Simulation summary

| Compound | Symmetry | System | Theory | Remark | Result |
|---|---|---|---|---|---|
| ordered MgBr0.5I1.5 | Pm, no. 6 | - | r2SCAN+D3(BJ) | - | volume per atom 32.7 Å³/atom |
| yttrium pentaphosphide | P21/m, no. 11 | uniaxial [010] strain of -0.8% | MACE-MPA-0 (machine-learned potential) | without LO-TO splitting | highest-frequency Γ mode without LO–TO splitting 370 1/cm |
| At3CaNa | P63/mmc, no. 194 | at 1 GPa | hybrid DFT (HSE06) | - | calculated band gap 2.39 eV |
| SrLa2O4 (strontium lanthanum oxide) | Fd-3m, no. 227 | - | BLYP | - | calculated Eg (direct) 3.972 eV |
| intermetallic LaAuPd2 | R3m, no. 160 | lattice fixed to that of LaAuCu2 | SevenNet-0 (machine-learned potential) | - | lowest Γ-point phonon frequency excluding acoustic modes (imaginary reported as negative) 48.74 1/cm |
| antiperovskite Sr3SnO | Pm-3m | +2.4% biaxial strain in the (001) plane | N12 | - | calculated band gap 0.00 eV |
| intermetallic PtZn3 | I4/mmm, no. 139 | - | optB86b-vdW | - | volume per atom 14.2 Å³/atom |
| strontium metaphosphate | C2/m, no. 12 | - | PET-MAD-S 1.6 (machine-learned potential) | without LO-TO splitting | highest-frequency Γ mode without LO–TO splitting 1025 1/cm |
| intermetallic Sc2AgZn | P4/mmm, no. 123 | - | DFT (PBEsol) | - | C13 69.05 GPa; C33 123.1 GPa; C44 60.29 GPa; Drude ħω_p (rms average over x, y and z) 3.567 eV; Drude plasma frequency for light polarized in the basal plane 3.820 eV; Drude plasma frequency for light polarized along c 2.999 eV |
| BrCl4IRb2Se | I4mm, no. 107 | - | DFT (r2SCAN) | - | volume per atom 32.0 Å³/atom |
| Al4N3P | Cm, no. 8 | - | SCAN | doubtful: it includes the strain energy of another functional's geometry | formation energy -1.17 eV/atom |
| SnCSi6 | Pmm2 | - | LDA+SOC | - | calculated band gap 0.00 eV |
| intermetallic Ti2NbAu | Fm-3m, no. 225 | - | WC+SOC | - | electronic density of states near the Fermi level (within about 0.2 eV) 0.704 states/eV per atom; Fermi-surface average of vF 2.562 10⁵ m/s |
| Br2Cl2K2O2Os | Fmmm, no. 69 | - | MS0 | - | volume per atom 25.9 Å³/atom |
| AlBP2 | P3m1, no. 156 | uniaxial [11-20] strain of -1% | TASK | - | calculated band gap 0.96 eV |
| CdSnS2 | P63mc | - | DFT-LDA | - | lowest Γ-point phonon frequency excluding acoustic modes (imaginary reported as negative) 22.92 1/cm |